an O vacancy near the interface of amorphous La2O3 on amorphous SiO2, 4.1 Å into the amorphous La2O3 from interface 1, at a site bonded to 4 La | r2SCAN (remark: one site in one model; shallow levels aren't counted; a nearby site is lower; a lower state of another sort isn't counted; a lower structure may be missing) | stable defect charge at EF − EV = 0, with EV that of a-La₂O₃: 2 e | defect charge state with the Fermi level at the conduction band edge of amorphous La₂O₃: 0.00 e